Computed values

[PET-MAD-S 1.6+D3(BJ) (machine-learned potential)] Fr6H2BrCl3 (Cm, no. 8): compression modulus = 13 GPa